At the r2SCAN level, an O atom (bonded to 1 In and 2 Ga at 1.84 to 2.28 Å) in amorphous mixed oxide of indium, gallium and zinc in the atomic proportions 1:4:1 (quenched, defect-free, sample ID 4) (remark: such values missed their lab check; a learned potential made the glass) shows a ¹⁷O NMR quadrupolar coupling parameter C_Q of 5.16 MHz and a quadrupole asymmetry parameter η of 0.67.
According to PBEsol, Ti segregated to the coincidence interface between Ru(0001) and N-terminated TaN(0001) in the WC structure (areal solute density 1/1.01 nm⁻², commensurate 16:13 surface cells, θ = 13.9°, ε(TaN) = 2.2%, 2.2%) (remark: the same calculation in r2SCAN missed its lab check; an idealized interface, with no sites tried inside the TaN; the fracture surfaces are metastable) has a Rice-Wang ΔW_sep per solute, solute retained on the cleaved Ru surface (< 0 embrittling) of 1.80 eV.
At the ωB97M-V/SMD//B3LYP-D4 level, the oxidation of the In–Sb bond in the InSb cluster model In(OH)2(H2O)-SbH2 by Br2 in aqueous solution (microsolvated by 3 additional H2O, c(etchant) = 1 mol/L, oxidation in multiple steps) (remark: this method missed its lab check; no saddle was found, so a constrained structure stands in for it; in ωB97M-V/SMD it lies below a neighboring minimum, so is no barrier from that side; includes the metal's uptake of water; the metal may hold too few waters) shows a Gibbs energy at 25 °C of the second transition state, where the antimony–oxygen bond forms, referenced to infinitely separated reactants of -191.9 kJ/mol.
According to ωB97M-V//ωB97X-D3(BJ), the gas-phase dissociative electron attachment e⁻ + CoCp(CO)(thf) → CoCp(thf)⁻ (as loosely held pieces) + CO (thf: tetrahydrofuran) (remark: not checked against measurements; a ground state's spin is unsure) has a minimum energy thermochemically required for the reaction at 0 K of 1.47 eV.